DFT results

formula & functional & remark & dissociation energy at 0 K [eV] \\
\hline
the gas-phase dissociation InMe2(NCO)⁻ → InMe2 + NCO⁻ & ωB97M-V//ωB97X-D3(BJ) & not checked against measurements & 1.66 \\